DFT results

[HSE06] orthorhombic K2MgSe2 (potassium magnesium selenide) (Ibam): calculated band gap = 3.41 eV
[r2SCAN] B2 CoGa: maximum magnetic moment on an individual atom = 0.72 μ_B, magnetisation μ_0M = 0.00 T, abs(P(E_F)) = 0.00 %, energy of the lowest non-ferromagnetic order relative to the ferromagnetic state = -39 meV per magnetic atom